r2SCAN+rVV10 predicts that a rearranged form of bare β-Ga2O3(010), after adsorbing 0.7 HCl per nm² (1.37 nm² cell) (remark: a rebuilt layer, which a real surface needn't reach; from a provisional projection) has a mean Cl-Ga ICOHP (added Cl bonded to 2 Ga) of -4.20 eV and a mean Cl-Ga bond order ICOBI (added Cl bonded to 2 Ga) of 0.50. r2SCAN+rVV10 predicts that a rearranged form of amorphous InGaZnO4 with OH, after replacing 1.7 OH per nm² by Cl (1.16 nm² cell) (remark: from a provisional projection; one patch of a glass that a learned potential made) has a mean Cl-Ga ICOHP (added Cl bonded to 1 Ga) of -7.01 eV and a mean Cl-Ga bond order ICOBI (added Cl bonded to 1 Ga) of 0.87.